crystal; system; functional; remark; result
bare Si(100), with buckled dimers (p(2×2)); reaction GeH4 → GeH3* + H*, 1.18 nm² cell; r²SCAN+rVV10; -; "d_TS(Ge–Si) of the bond formed in the reaction 2.97 Å; d_TS(H–Si) of the bond formed in the reaction 1.60 Å; d_TS(Ge–H) of the bond cleaved in the reaction 1.81 Å; lower limit of the transition-state imaginary frequency 209 1/cm; ZPE(TS) − ZPE(separated reactants) -0.01 eV"
4H-polytype SiC, (000-1) surface with bilayer steps, remaining dangling bonds terminated by H; reaction GeH4(g) → GeH3* + H* (dissociative adsorption) at two neighbouring atoms of a step's edge (bare Si and bare Si), 2.62 nm² surface cell; r²SCAN+rVV10; its electronic state is in doubt; "transition-state interatomic distance of the Ge–Si bond made in the reaction 3.27 Å; transition-state interatomic distance of the H–Si bond made in the reaction 2.26 Å; d(Ge–H) at the TS (bond cleaved) 1.59 Å; lower bound on the TS imaginary frequency 106 1/cm"
H/Si0.5Ge0.5(100)-(2×1) (two H per dimer, one on each atom); reaction Ge-H* + Si2H6 → Ge-SiH3* + SiH4, 1.22 nm² supercell; r²SCAN+rVV10; one random arrangement of the alloy; "d_TS(Ge–Si) of the bond formed in the reaction 2.55 Å; d_TS(Si–H) of the bond formed in the reaction 1.80 Å; d_TS(Ge–H) of the bond cleaved in the reaction 1.92 Å; lower limit of the transition-state imaginary frequency 683 1/cm"
clean Si0.75Ge0.25(001)-(2×1) with a_in-plane = a_Si (ε = −1.0%); reaction GeH4(g) → GeH3* + H* (dissociative adsorption) at the two atoms of one dimer (bare Si and bare Si), 2.36 nm² surface cell; r²SCAN+rVV10; one random arrangement of the alloy; "transition-state interatomic distance of the Ge–Si bond made in the reaction 2.94 Å; transition-state interatomic distance of the H–Si bond made in the reaction 1.59 Å; d(Ge–H) at the TS (bond cleaved) 1.83 Å; lower bound on the TS imaginary frequency 224 1/cm"